Calculated properties

Q: What does DFT-r2SCAN give for an ordered alloy with Te substituting for 1 of 8 As atoms in GaAs (F-43m, #216) (Ga8As7Te (F-43m), uncharged cell, stretched in the [111] direction with all other strains free to relax)?
A: The volume change (at 15% tensile strain) is 9.9 %, the volume change (at 16.2% tensile strain) is 11.0 % and the volume change (at 17.5% tensile strain) is 12.3 %.

Q: What does DFT-r2SCAN give for Al3Sc (Pm-3m) (L12 structure, in shear on (001) along [100], other stresses relaxed)?
A: The volume change (at 1.4% shear strain) is 0.0 %, the volume change (at 3.5% shear strain) is 0.1 %, the volume change (at 7% shear strain) is 0.5 %, the volume change (at 10.5% shear strain) is 1.2 %, the volume change (at 14% shear strain) is 2.2 % and the volume change (at 17.5% shear strain) is 3.3 %.